Task: estimate the MACE-MPA-0 (machine-learned potential) result for tetragonal Ti2ZrGeO8 (#121).
Answer: atomic volume 10.6 Å³/atom

Task: estimate the r²SCAN+SOC result for rhombohedral KYS2 (#166) (same cell size and shape as KLaS2).
Answer: hole effective mass m_h* harmonically averaged over directions 1.991 m_e

Task: estimate the SOGGA result for trigonal Fe7Mn3 (#156) (+6.75% shear deformation between [0001] and [11-20]).
Answer: electronic density of states near the Fermi level (within about 0.2 eV) 1.269 states/eV per atom

Q: What does HSE06 give for orthorhombic HfZrMoTiO8 (#16)?
A: The maximum distance from O to its first-shell neighbors is 2.149 Å.

Q: What does PBEsol give for orthorhombic Au2TlInS4 (#17)?
A: The formation energy per atom is -0.15 eV per atom.

Q: What does HSE06 give for monoclinic RhAg3Cu4 (#10) ((001) plane strained biaxially by +2.4%, remaining dimensions unchanged)?
A: The electronic density of states near the Fermi level (within about 0.2 eV) is 0.370 states/eV per atom.

Task: estimate the PBEsol result for hexagonal ordered Ti1.5Zr0.5BiP (#187) (at p = 10 GPa).
Answer: atomic volume 17.7 Å³/atom

Task: estimate the PBEsol result for In6AlAs2Sb5 (Cm).
Answer: atomic volume 31.5 Å³/atom